La2ZnSnS5 (Cmc21) / DFT (r2SCAN) / principal component of the electric field gradient at the zinc site: 4.50 ×10²¹ V/m² / EFG asymmetry (Zn): 0.16 / absolute value of the nuclear quadrupole coupling constant of zinc: 13.3 MHz / highest Zn NQR frequency: 3.96 MHz / principal component of the electric field gradient at the tin site: -1.84 ×10²¹ V/m² / EFG asymmetry (Sn): 0.12
Ta5Au (No. 65) / DFT (r2SCAN) / ε2^inter(0.5 eV): 93 / ε2^inter(0.75 eV): 63 / ε2^inter(1 eV): 45 / ε2^inter(1.25 eV): 39 / ε2^inter(1.5 eV): 32 / ε2^inter(2 eV): 22
SrTaRuAs2 (I-4m2) / DFT (r2SCAN) / dNN(Ru–As): 2.57 Å / dNN(Ta–As): 2.57 Å / dNN(Sr–As): 3.29 Å
Cu3Au2Zn6 (No. 44) / DFT (r2SCAN) / lightness (L*): 85 / a*: -1 / CIE 1976 b* coordinate: 10 / C* value in CIELAB color space: 10
PbCoRuO6 (No. 149) / r²SCAN+U / magnetization M: 0.33 Bohr magnetons per atom
CaBePF (P4/nmm) / r²SCAN shifted to the HSE06 gap / n(0): 2.49 / clamped-ion dielectric permittivity ε(∞): 6.21 / optical constant n at 589 nm: 2.67 / zero-frequency electronic birefringence Δn(0): 0.230 / Δn at 589 nm: 0.320 / lowest photon energy with direct absorption coefficient α_dir ≥ 1 μm⁻¹: 2.84 eV
YMO (YMnO3) (No. 14) / r²SCAN+U shifted to the HSE06 gap / index of refraction for b-polarized light (589 nm): 2.03 / refractive index at 589 nm for light polarized at 7° to a: 2.09 / index of refraction at 589 nm almost perpendicular to the ab-plane: 2.27; vs experiment: YMnO3 (hexagonal, P63cm): refractive index 4 (far infrared, 15 to 50 cm-1, far-infrared transmission)
CsNpF5 (No. 15) / DFT (r2SCAN) / atomic volume: 27.3 Å³ per atom
Mg3RhIn3 (No. 194) / DFT (r2SCAN) / Drude plasma frequency: 4.97 eV / Fermi-surface rms average of vF: 7.12 ×10⁵ m/s / product of electrical resistivity ρ and carrier mean free path λ: 15.3 ×10⁻¹⁶ Ω m² / min. plasma freq.: 4.57 eV / largest principal plasma frequency: 5.69 eV / ρ0λ along the best axis: 12.8 ×10⁻¹⁶ Ω m²
Mg3In7 (No. 12) / DFT (r2SCAN) / lightness (L*): 96 / a*: 0.00 / CIE 1976 b* coordinate: 0.00 / C* value in CIELAB color space: 0.00
Sr4AgIn (P21/m) / DFT (r2SCAN) / atomic volume: 38.7 Å³ per atom
LaMgPt4 (No. 216) / DFT (r2SCAN) (remark: metallic, and in good metals electrons carry most of the heat) / electronic thermal conductivity from the Wiedemann–Franz law at room temperature: 22 W/m-K / bulk modulus divided by modulus of rigidity: 2.90 / longitudinal elastic wave velocity (vl): 4.12 km s⁻¹ / transverse wave speed cT: 2.00 km s⁻¹ / Debye-averaged speed of sound: 2.25 km s⁻¹ / TD: 252 K / amorphous limit of the lattice thermal conductivity: 0.64 W/m-K
La2AuAl3 (Fmmm) / DFT (r2SCAN) / lightness (L*): 76 / a*: -1 / CIE 1976 b* coordinate: 2 / C* value in CIELAB color space: 2
C8H7BrClNO (No. 14) / r²SCAN+rVV10 / average QTAIM charge of C: 0.24 e / average QTAIM charge of H: 0.15 e / average QTAIM charge of O: -1.26 e / average QTAIM charge of N: -1.34 e / average QTAIM charge of Br: -0.13 e / average QTAIM charge of Cl: -0.24 e
Nb5ZnB2 (No. 140) / DFT (r2SCAN) / ε2^inter(3 eV): 19 / ε2^inter(5 eV): 12
Ca3YSn12 (P4/mmm) / DFT (r2SCAN) / ρλ along the worst axis: 18.1 ×10⁻¹⁶ Ω m²